First-principles data

We ran r2SCAN on Y-substituted In2O3 (Ia-3, 1.56% of In atoms replaced, dopant density 4.8×10²⁰ cm⁻³) (supercell with periodic neutral dopants, first shell 6 O, lattice vectors of the undoped host (r2SCAN), local symmetry 2) (remark: not checked against measurements; another form is close in energy, and other methods may prefer it) and found that its mean nearest-neighbor distance of Y is 2.251 Å, its shortest nearest-neighbor distance of Y is 2.199 Å, its longest nearest-neighbor distance of Y is 2.302 Å, its displacement of Y from the lattice site is 0.00 Å, its mean nearest-neighbor distance of the replaced atom in the undoped host is 2.189 Å and its mean linear lattice strain if the cell were freed is 0.075 %.